First-principles data

compound  space group  theory  result
MgNi$_2$In  P4/mmm, tetragonal  DFT (r2SCAN)  field gradient Vzz (Mg) -0.54 ×10²¹ V/m²; field gradient's asymmetry (Mg) 0.00; quadrupole coupling size (Mg) 2.61 MHz; highest NQR line (Mg) 0.783 MHz; field gradient Vzz (Ni) 0.45 ×10²¹ V/m²; field gradient's asymmetry (Ni) 0.79
Cu(SCN)$_2$  P$\bar{1}$, triclinic  r²SCAN+rVV10  field gradient Vzz (Cu) -7.77 ×10²¹ V/m²; field gradient's asymmetry (Cu) 0.72; quadrupole coupling size (Cu) 41.3 MHz; highest NQR line (Cu) 22.4 MHz; field gradient Vzz (C) -3.09 ×10²¹ V/m²; field gradient's asymmetry (C) 0.00
Ba$_3$HfRu$_2$O$_9$  P6$_3$/mmc, hexagonal  hybrid DFT (HSE06)  sizes of the largest moments within atomic spheres (Ru) 1.33 μB; sizes of the largest moments within atomic spheres (O) 0.11 μB
Y4Au3In  P4/mmm  DFT (r2SCAN)  plasma frequency 3.98 eV; rms Fermi velocity 5.24 ×10⁵ m/s; resistivity times mean free path 17.4 ×10⁻¹⁶ Ω m²; lowest plasma frequency 3.76 eV; highest plasma frequency 4.09 eV; resistivity times mean free path along best axis 16.8 ×10⁻¹⁶ Ω m²